Computed values

Within DFT-PBEsol, hexagonal antiperovskite NaBa$_3$N is found to have a mean atomic volume of 41 Å3/atom.